amorphous In-Ga-Zn-O (In:Ga:Zn = 1:4:1), O atom (bonded to 2 Ga and 2 Zn at 1.87 to 2.33 Å), quenched, defect-free, sample ID 3 by LAK on r2SCAN geometries (remark: such values missed their lab check; a learned potential made the glass) -> quadrupole coupling C_Q of ¹⁷O 4.52 MHz
amorphous SiO2 with 4.1 OH per nm², band of the Hf-O stretch of O bonded to C and Hf (mixed with the O-C stretch of CH3 bonded to O; one mode per cell) at the reacting site after the step O-H* + O-Hf(OMe)3* → (O)2Hf(OMe)2* + MeOH (earlier: Hf(OMe)4 monomer binds at O-H and loses OMe as MeOH), 1.5 nm² cell by PBEsol (remark: such values missed their lab check in r2SCAN+rVV10; one small patch, and a learned potential made the glass; the product may have lower forms) -> harmonic wavenumber 523 cm-1
corundum (Al2O3), tantalum substitutional on aluminum, charge -3, spin 1/2, about C1 symmetry, nucleus: Al with 6 O at 1.86 to 2.07 Å, 3.59 Å from the atom with the most spin by PBEsol on HSE06 geometries (remark: this charge is never the stable one; the isotropic part lacks core polarization) -> isotropic ²⁷Al hyperfine coupling a 13.2 MHz, axial ²⁷Al hyperfine coupling b (A∥ = a + 2b) 0.89 MHz
hydroxylated anatase TiO2(001), with 4.7 terminal OH per nm², Cl atom (in Cl3Zr; bonded to Zr; accepting an H bond from O; one of 3 alike) of the adsorbed product of the step O-H* + ZrCl4 → O-ZrCl3* + HCl, coverage 0.78 per nm² by HSE06 ΔSCF on r2SCAN+rVV10 geometries (remark: not checked against measurements; the real surface's full reconstruction is left out; the product may have lower forms) -> core-level Cl 2p3/2 binding-energy shift (relative to Cl bonded to Zr in gaseous ZrCl4) -1.85 eV
F-covered monoclinic HfO2(-111), 18.3 F atoms/nm², reaction Hf(tfac)4* → Hf vacancy + Hf(tfac)4(g) (tfac = trifluoroacetylacetonate) at a top Hf atom (originally bonded to 6 F; already out on the surface, 6.3 Å from its lattice site), for a reconstructed variant of the surface, lateral cell area 1.31 nm² by RPBE//r2SCAN+rVV10 (remark: not checked against measurements; crowded by its periodic images; includes a rearrangement of the surface; the surface has many rebuilt forms, and lower ones may exist; the surface is metastable, as it has a lower form) -> desorption energy of the etch product -1.42 eV
amorphous In2O3, O atom (bonded to 3 In; 2.81 Å from the defect) at an O vacancy holding two H (charge 0; as two H on metals; the missing O was bonded to 3 In; nearest metals In at 2.2 Å, In at 2.3 Å, In at 2.4 Å, In at 3.2 Å and In at 3.2 Å) by r²SCAN (remark: not checked against measurements; a learned potential made the glass; with the core hole its sign may differ) -> initial-state O 1s binding-energy shift (relative to its element's mean in the defect-free film) -0.10 eV, initial-state O 1s binding-energy shift (relative to the same atom without the defect) 0.30 eV
baddeleyite-type HfO2, cobalt substitutional on hafnium, charge state -2, 3 unpaired electrons, free-carrier scattering neglected, defect concentration 1 × 10²⁰ cm⁻³, directionally averaged by PBEsol (partly with r2SCAN force constants) + T-matrix and Boltzmann transport (remark: the same calculation in r2SCAN missed its lab check on dopants that give free carriers; the defect's scattering is probably a little low; leaves out scattering by the defect's spin or reorientation; the host's anharmonic force constants fit less well than usual) -> reduction of the lattice thermal conductivity at 300 K 16 %, added thermal resistivity at 300 K 14 m K/kW
cubic B1 P1 (F-43m, no. 216), decohesion between adjacent (111) planes, cleaved between atomic layers 1.96 Å apart, one surface B-terminated and the other P-terminated by PBEsol on rescaled r2SCAN geometries (remark: not checked against measurements; may depend on the slab's thickness) -> relaxed work of separation (both faces together, in the 1×1 cell) 5.18 J/m², rigid work of separation (both faces together, unrelaxed) 5.84 J/m²